{"compound": "Ba2TiZrO6", "space_group": "P4/mmm", "method": "LAK", "calculated direct gap Eg,dir [eV]": 2.962}